Task: estimate the r2SCAN on PBEsol geometries result for randomly placed Si atoms on Ca sites in calcium disilicide (R$\bar{3}$m) (c = 6.1/100 per lattice site, or 18% relative to Ca sites only) (remark: many defects may have changed form on relaxing; not fully relaxed).
Answer: approx. Ca share of PDOS(E$_F$) 37 % and approx. Si share of PDOS(E$_F$) 63 %

Task: estimate the r2SCAN on PBEsol geometries result for randomly placed interstitial C atoms in Al3Zr (I4/mmm) (D023 structure, 5.8 per 100 lattice sites).
Answer: approx. Zr share of PDOS(E$_F$) 70 %, approx. Al share of PDOS(E$_F$) 23 % and approx. C share of PDOS(E$_F$) 7 %

Q: What does r2SCAN on PBEsol geometries give for randomly placed Nb atoms on Ni sites in nickel monosilicide (Pnma) (c = 3.1/100 per lattice site, or 6% relative to Ni sites only)?
A: The approx. Ni share of PDOS(E$_F$) is 72 %, the approx. Si share of PDOS(E$_F$) is 17 % and the approx. Nb share of PDOS(E$_F$) is 12 %.

Q: What does r2SCAN on PBEsol geometries give for amorphous Ru60Ta15C25 (melt-quenched) (remark: some light atoms bonded to each other; a learned potential made the glass)?
A: The estimated proportion of the projected density of states (PDOS) at E$_F$ due to Ru is 86 %, the estimated proportion of the projected density of states (PDOS) at E$_F$ due to Ta is 11 % and the estimated proportion of the projected density of states (PDOS) at E$_F$ due to C is 3 %.

Task: estimate the r2SCAN on PBEsol geometries result for Ru$_{65}$W$_{35}$ (amorphous) (melt-quench model) (remark: a learned potential made the glass).
Answer: estimated proportion of the projected density of states (PDOS) at E$_F$ due to Ru 72 % and estimated proportion of the projected density of states (PDOS) at E$_F$ due to W 28 %

Q: What does r2SCAN on PBEsol geometries give for randomly placed Ru atoms on Mo sites in molybdenum (Im$\bar{3}$m) (N$_{defects}$/N$_{sites}$ = 3.0/100)?
A: The approx. Mo share of PDOS(E$_F$) is 92 % and the approx. Ru share of PDOS(E$_F$) is 8 %.

Task: estimate the r2SCAN on PBEsol geometries result for Ru$_{60}$Al$_{15}$C$_{25}$ (amorphous) (melt-quench model) (remark: some light atoms bonded to each other; not fully relaxed; a learned potential made the glass).
Answer: estimated proportion of the projected density of states (PDOS) at E$_F$ due to Ru 97 %, estimated proportion of the projected density of states (PDOS) at E$_F$ due to Al 1 % and estimated proportion of the projected density of states (PDOS) at E$_F$ due to C 2 %